1. silicon (100) surface, 2×1 dimer reconstruction, with one chlorine atom on each dimer atom, reaction Hf(MeCp)2Me(OMe) → HfC13H17O(Cl)* + CH3* (in which the surface's Si-Cl bond parts, with what it took from the surface in brackets; Hf(MeCp)2Me(OMe) = methoxo(methyl)bis(methylcyclopentadienyl)hafnium), in-plane cell area 1.18 nm²: r²SCAN+rVV10 C-Si distance at the transition state (a bond that the reaction forms) 2.60 Å, Si-Cl distance at the transition state (a bond that the reaction breaks) 2.23 Å, lower bound on the transition state's imaginary frequency 294 cm-1